Calculated properties

| crystal | symmetry | system | functional | result |
|---|---|---|---|---|
| As₄Be₂SiSn | #82 | (110) face, BeSnAs₂-terminated, with As beneath, from the bulk band edges | r2SCAN | E_vac − E_CBM 4.1 eV |
| C₈H₁₂Li₂N₂O₁₃ | #11 | (010) face, terminated by HO₂ (out of C₂HO₂), with 2 H, 2 C (out of C₂HO₂), O, O, O, 2 C, 3 H, Li₂O₃N₂, 3 H, 2 C, O, O, O and C₂HO₂ beneath | r2SCAN+rVV10 | filled surface-state position with respect to the VB maximum 0.31 eV; tensile surface stress τ averaged over in-plane directions 0.2 N/m |
| LaCu₀.₂₅Al₀.₇₅O₃ | #167 | random mixed crystal | r2SCAN | mean nearest-neighbour Cu–O distance 1.96 angstrom; mean nearest-neighbour Al–O distance 1.91 angstrom |
| Cr₂Te₄Ti | #12 | (001) face, Te-terminated, with Ti beneath | r2SCAN+rVV10 | vacuum work function 4.8 eV |
| AgRbSe₄ | #19 | nitrogen substituting for selenium, 4a site at (0.14, 0.36, 0.82) | r2SCAN+rVV10 with HSE06 band edges | ZPL energy for hole capture by the -1 charge state 1.11 eV; Franck–Condon relaxation energy on hole trapping by the -1 charge state 0.46 eV; average phonon energy ⟨ħω⟩ for hole trapping at a defect of charge -1 26 meV; S (Huang–Rhys, lower bound) for h⁺ capture at q = -1 17.4; classical barrier ΔE_b for non-radiative hole capture in the -1 charge state 0.24 eV; peak emission energy E_em for hole capture at charge -1 (if radiative) 0.66 eV |
| Li₃N₄Ni₄Sr₃ | #71 | (101) face, Sr-terminated, with Ni₂N₂ beneath | r2SCAN | vacuum work function 2.5 eV |
| AcFS | #129 | hydrogen interstitial defect | HSE06 | E(-1/+1) - E_VBM 2.59 eV; E_CBM - E(-1/+1) 0.32 eV |
| zinc(II) selenide | - | neutral missing selenium atom, selenium chemical potential at its upper limit | r2SCAN | formation enthalpy 4.0 eV |
| ThTi2O6 | C2/c | (31-1) surface, ending in 2 O over O | r2SCAN | theoretical surface bandgap E_g 3.53 eV |
| monoclinic zirconium oxide | - | fluorine–hydrogen complex (F_{O}–Hᵢ) | HSE06 | M_tot (q = +2) 0 μ_B; M_tot (q = 0) 0 μ_B |
| In₅LaPd | #123 | (112) face, terminated by 2 In, with LaPdIn beneath | r2SCAN | vacuum work function 3.9 eV |
| CuTh2(PO4)3 | C2/c | (100) surface, ending in half a plane of O over P | r2SCAN | filled surface-state position with respect to the VB maximum 0.47 eV; offset of the empty surface band minimum below the bulk CBM 0.80 eV; tensile surface stress τ averaged over in-plane directions 3.3 N/m |
| LaAuBi2 | P4/nmm | (100) surface, ending in LaAuBi2 over LaAuBi2 | r2SCAN+rVV10 | tensile surface stress τ averaged over in-plane directions 0.0 N/m |
| orthorhombic SnTi₃ | - | (110) face, TiSn-terminated, with Ti beneath | r2SCAN | surface energy per unit area 1.5 J m⁻² |
| Pb₀.₇₅Mn₀.₂₅S | #225 | random mixed crystal | r2SCAN+rVV10 | ΔE_f -0.7 eV per atom |
| (Ta₀.₆₂₅Nb₀.₃₇₅)₂O₅ | #15 | random mixed crystal | HSE06 | theoretical E_gap 4.4 eV |